Calculated properties

r2SCAN+rVV10 predicts that vacancy-compensated Ga-doped Hf₀.₅Zr₀.₅O₂ in the antipolar Pbca structure, 6.25% Ga on cation sites, 1.56% V_O on O sites (clamped to the polar phase's (001) plane at -2% biaxial strain, in its own lowest orientation, one quasi-random Hf15Zr15Ga2O63 cell) has an ECN of Ga of 5.0, an average bond length of Ga of 1.985 Å, an ECN of Hf of 6.8, an average bond length of Hf of 2.132 Å, an ECN of Zr of 6.6 and an average bond length of Zr of 2.141 Å.
r2SCAN+rVV10 predicts that Be-Ti co-doped wurtzite GaN with 8.33% Be and 8.33% Ti on the cation sites (stress-free, one quasi-random Ga40Be4Ti4N48 cell) has an ECN of Ga of 4.0, an average bond length of Ga of 1.942 Å, an ECN of Be of 3.9, an average bond length of Be of 1.814 Å, an ECN of Ti of 4.0 and an average bond length of Ti of 1.920 Å.
r2SCAN+rVV10 predicts that gallium-doped Al₀.₆₇Sc₀.₃₃N, rocksalt phase, doping level 33.3% of cation sites (stress-free, one quasi-random Sc16Al16Ga16N48 cell) has an ECN of Ga of 5.8, an average bond length of Ga of 2.121 Å, an ECN of Sc of 5.9, an average bond length of Sc of 2.179 Å, an ECN of Al of 5.9 and an average bond length of Al of 2.077 Å.
r2SCAN+rVV10 gives Pca2_1 ZrO₂:(Ga,Sc) with 6.25% Ga and 6.25% Sc on the cation sublattice and 3.12% charge-compensating V_O on the O sublattice (stress-free, one quasi-random Zr28Ga2Sc2O62 cell) (remark: the polar phase is strongly distorted) an ECN of Ga of 4.9, an average bond length of Ga of 1.957 Å, an ECN of Zr of 6.4, an average bond length of Zr of 2.133 Å, an ECN of Sc of 5.8 and an average bond length of Sc of 2.097 Å.
r2SCAN+rVV10 gives monoclinic Hf₀.₅Zr₀.₅O₂ of space group P21/c doped with Al (3.12% of cation sites) and Ga (3.12% of cation sites), compensated by vacancies on 1.56% of O sites (stress-free, one quasi-random Hf15Zr15AlGaO63 cell) an ECN of Ga of 4.7, an average bond length of Ga of 1.965 Å, an ECN of O of 3.4 and an average bond length of O of 2.117 Å.
r2SCAN+rVV10 predicts that Sc-doped wurtzite GaN with Sc on 16.7% of cation sites, confined to alternate (0001) planes (stress-free, Ga40Sc8N48 cell) has an ECN of Ga of 4.0, an average bond length of Ga of 1.953 Å, an ECN of Sc of 4.0, an average bond length of Sc of 2.061 Å, an ECN of N of 3.9 and an average bond length of N of 1.967 Å.
r2SCAN+rVV10 gives Y-doped layered hexagonal GaN (8.33% of cation sites, layers held flat) (stress-free, one quasi-random Ga44Y4N48 cell) an ECN of Ga of 3.6, an average bond length of Ga of 1.954 Å, an ECN of Y of 4.6, an average bond length of Y of 2.226 Å, an ECN of N of 3.5 and an average bond length of N of 1.963 Å.
r2SCAN+rVV10 predicts that Lu-doped layered hexagonal GaN (50% of cation sites, layers held flat) (stress-free, one quasi-random Ga24Lu24N48 cell) has an ECN of Ga of 3.8, an average bond length of Ga of 2.005 Å, an ECN of Lu of 4.7, an average bond length of Lu of 2.230 Å, an ECN of N of 4.0 and an average bond length of N of 2.102 Å.